First-principles data

Formula  Symmetry  System  Functional  Remark  Result
CaOF  C2/m  -  PBEsol+D3(BJ)-ATM  -  m_e* 1.34 mₑ
C5P4  R3c  -  BEEF-vdW  -  calculated E_g (direct) 2.912 eV
Ti6Bi2P  P-62m  -  MACE-MPA-0 (machine-learned potential)  -  softest optical mode frequency at q = 0 (negative if unstable) 81.89 1/cm
Pb3ZnS4  P4/mmm  -  HSE06  -  calculated E_g (direct) 0.793 eV
Sc3CoIn3Ge2  P-62m  -  r2SCAN  -  electronic density of states near the Fermi level (within about 0.2 eV) 0.359 states/eV per atom; Voigt–Reuss–Hill shear modulus 58.73 GPa; modulus of elasticity (Hill average) 145.8 GPa; C11 166.4 GPa; C12 62.27 GPa; C13 59.05 GPa
SrPb5Te6  C2/m  biaxial ε_∥ = -1.5%, (001) plane  LDA  -  calculated E_g (direct) 1.041 eV
PtPdCd4  P4/mmm  -  PET-OMat-S (machine-learned potential)  -  volume 22.5 Å³/atom
ordered Sc4.5In1.5N  P-3m1  -  PET-MAD-S 1.6 (machine-learned potential)  -  C44 47.68 GPa; Voigt-Reuss-Hill Poisson ratio ν_VRH 0.227; longitudinal wave speed c_L in a polycrystal 5.676 km/s; v_t (polycrystal) 3.373 km/s; θ_D^el 414.9 K
Ru7Ni  Fm-3m  -  SevenNet-0 (machine-learned potential)  -  Voigt–Reuss–Hill shear modulus 20.38 GPa; modulus of elasticity (Hill average) 59.69 GPa; C11 295.4 GPa; C12 268.0 GPa; C44 26.63 GPa; Voigt-Reuss-Hill Poisson ratio ν_VRH 0.464
TiMnSb  P4/nmm  -  SevenNet-l3i5 (machine-learned potential)  without LO-TO splitting  highest optical phonon frequency at Γ 234 1/cm
Ru6Ga5P  Immm  -  PET-OMat-S (machine-learned potential)  without LO-TO splitting  highest optical phonon frequency at Γ 277 1/cm
CN6O  Pnma  under 4 GPa  rev-vdW-DF2  -  median photon energy of the optical transitions 6.042 eV
In2Se  Pnnm  -  r2SCAN  -  volume 28.5 Å³/atom
InAl4P4As  R3m  on the lattice of GaAl4P4As  HSE06  -  calculated E_g (direct) 2.972 eV
Cd2HgZn2Te5  R3m  ordered R3m structure with 30% unlike-atom pairs  PET-OMat-S (machine-learned potential)  -  θ_D^el 167.2 K
CaPbSn2O6  Pmm2  -  PBEsol  -  total-energy difference E − E_P4/mmm -25.29 meV/atom
KPbTa2O6  Fm-3m  -  MACE-MPA-0 (machine-learned potential)  -  longitudinal wave speed c_L in a polycrystal 5.625 km/s; v_t (polycrystal) 3.040 km/s; θ_D^el 425.1 K
MgTe  R-3m  -  LDA  -  C13 9.95 GPa; C33 29.98 GPa; C44 9.55 GPa; Voigt-Reuss-Hill Poisson ratio ν_VRH 0.307
Ag2ZnSiSe2Te2  C2  -  B3PW91  -  calculated E_g 1.50 eV
GaAl2Sb3  P3m1  -  WC  -  m_e* 0.05 mₑ
Cr2HfVN4  R3m  -  SevenNet-l3i5 (machine-learned potential)  -  Voigt–Reuss–Hill shear modulus 80.09 GPa; modulus of elasticity (Hill average) 221.4 GPa; C11 468.8 GPa; C12 348.3 GPa; C13 238.3 GPa; C33 338.6 GPa
VMo2Se4Te2  P3m1  cell parameters taken from NbMo2Se4Te2  HSE06  -  net spin moment 0.11 μB per atom
GeSeTe  -  sheet, biaxially strained in plane by +0.5%  r2SCAN  -  calculated E_g 0.00 eV
Ag4Co  Ibam  +1.5% axial strain in the [100] direction  optB88-vdW  -  net spin moment 0.31 μB per atom
CaLaAuSSe2  Cmcm  under 8 GPa  r2SCAN  -  volume 22.3 Å³/atom
LiSc2Ni  P4/mmm  -  MACE-MPA-0 (machine-learned potential)  -  compression modulus 33 GPa
HfTa2W8  C2/m  -  HSEsol  -  volume 16.2 Å³/atom
CoPtNi4Si6  Pmm2  -  PBEsol  -  formation energy from the elements -0.56 eV/atom
KBa2O6Br  Fm-3m  -  PBEsol  -  softest optical mode frequency at q = 0 (negative if unstable) -57.39 1/cm; average high-frequency dielectric constant 3.897; zero-frequency electronic refractive index (directional average) 1.974; linear birefringence (e-ray index minus o-ray index) 0.000
Au4MnSe4  I-42m  cell parameters taken from Au4MnTe4  r2SCAN+rVV10  -  electronic density of states near the Fermi level (within about 0.2 eV) 0.555 states/eV per atom; spin polarization ratio near the Fermi energy 28.82 %; maximum local spin moment 4.343 Bohr magnetons
CsNaBi3  Fmmm  -  optB86b-vdW  -  electronic density of states near the Fermi level (within about 0.2 eV) 0.390 states/eV per atom
TiV2Mo  Immm  -  r2SCAN+rVV10  -  electronic density of states near the Fermi level (within about 0.2 eV) 1.285 states/eV per atom; average v_F 3.093 10⁵ m/s